Crystal & Space group & Case & Theory & Remark & Result \\
\hline
rutile SnO2 & P42/mnm & Ni substituting for Sn, 1 in 8 & r²SCAN & - & substitutional energy 4.38 eV \\
trigonal HfTaSnS$_6$ & P3m1 & - & r2SCAN+D3(BJ) & - & density of states within about 0.4 eV of the Fermi energy 0.230 states/eV per atom \\
tetragonal Li$_2$RaSiS$_4$(100) & I$\bar{4}$2m & 6.6 Å film & PBEsol & - & E$_{vac}$ − E$_{CBM}$ 3.05 eV \\
orthorhombic CdHgSSe(100) & Pmn2$_1$ & 6.3 Å film & HISS & - & E$_{vac}$ − E$_{VBM}$ 6.64 eV \\
monoclinic Hf$_2$Zr$_3$S$_7$Se$_3$ & Cm & - & HSE06+D3 & - & lattice parameter a 22.68 Å; unit-cell parameter b 3.678 Å; lattice constant c 8.846 Å; density 5.053 g/cc; mean nearest-neighbour distance 2.565 Å; β angle of the conventional unit cell 103.4 degrees \\
pyrite-type SiN$_2$(110) & - & 9.4 Å film & WC & doubtful: it includes the strain energy of another functional's geometry & surface energy 4.81 J m⁻² \\
monoclinic In$_2$AlSb$_3$ & Cm & - & PBEsol & - & lattice parameter a 6.420 Å; unit-cell parameter b 5.746 Å; lattice constant c 8.490 Å; density 6.772 g/cc; mean nearest-neighbour distance 2.888 Å; β angle of the conventional unit cell 103.1 degrees \\
monoclinic Sn$_2$InSbSe$_5$ & P2$_1$ & Tl$_\text{Sn}$ (2-fold site), 1 in 8 & LDA & doubtful: it includes the strain energy of another functional's geometry & substitutional energy 0.28 eV \\
orthorhombic CsAlH$_2$(100) & Cmcm & 14.8 Å film & r2SCAN+SOC & doubtful: it includes the strain energy of another functional's geometry & surface energy 0.36 J m⁻² \\
tetragonal WCo$_3$ & I4/mmm & Cu$_\text{Co}$ (site 3 of 3), 1 in 24 & PBEsol & - & lattice parameter a 3.566 Å; lattice constant c 14.16 Å; mean distance between the dopant and its 12 nearest neighbours 2.536 Å; volume change per atom 0.413 % \\
orthorhombic Ti$_3$TaAl$_8$ & Amm2 & V$_\text{Ti}^{0}$ (site 2 of 3), 36-atom cell, from the pure elements & SCAN+rVV10 & doubtful: it includes the strain energy of another functional's geometry & defect formation energy 2.31 eV \\
orthorhombic TaMoW$_2$Se$_8$ & Pmm2 & - & rev-vdW-DF2 & - & calculated bandgap 0.00 eV \\
Cs2RbAsF6 & Fm-3m & Si substituting for As, 1 in 4 & r2SCAN+rVV10 & - & calculated maximum bandgap in the neighbourhood of the Fermi energy 4.771 eV; calculated HOMO-LUMO energy gap ΔE$_{HL}$ 0.000 eV \\
NbNi & P4/nmm & - & r²SCAN & - & lattice parameter a 3.156 Å; lattice constant c 5.775 Å; density 8.752 g/cc; mean nearest-neighbour distance 2.577 Å; average distance from Nb to its 14 nearest neighbors 2.880 Å \\
trigonal Co$_2$Pt$_3$Ni & P$\bar{3}$ & V$_\text{Ni}^{0}$, 36-atom cell, from the pure elements & SevenNet-l3i5 (machine-learned potential) & - & defect formation energy 0.61 eV \\
monoclinic Na$_6$CdGe$_2$ & C2/m & V$_\text{Cd}^{0}$, 36-atom cell, from the pure elements & HSE06 & doubtful: it includes the strain energy of another functional's geometry & defect formation energy 1.38 eV \\
tetragonal CaCu$_4$Zn$_4$(101) & I4/m & 11.4 Å film & PBEsol & - & calculated bandgap 0.00 eV \\
rhombohedral La$_2$CoMnO$_6$ & R$\bar{3}$ & - & PBEsol & - & mean atomic volume 11.3 Å^3/atom \\
orthorhombic WNi$_2$(110) & Immm & 8.5 Å film & PBEsol & - & density of states within about 0.2 eV of the Fermi energy 0.639 states/eV per atom \\
orthorhombic WPd$_2$(100) & Immm & 5.5 Å film & r²SCAN & - & WF 4.71 eV \\
BaIr4Ge6 & I-42m & (001) surface, 9.0 Å film & r2SCAN-L & - & calculated bandgap 0.00 eV \\
orthorhombic Mn$_2$Ni$_{10}$AlGa$_3$ & Amm2 & - & MACE-MPA-0 (machine-learned potential) & - & mean atomic volume 11.9 Å^3/atom \\
Ni2AgSn & Ama2 & (100) surface, 6.6 Å film & r2SCAN+SOC & - & density of states within about 0.2 eV of the Fermi energy 0.665 states/eV per atom \\
6H-BaFeO$_3$ & - & B$_\text{O}$ (site 1 of 2), 1 in 18 & r²SCAN & doubtful & substitutional energy 1.37 eV \\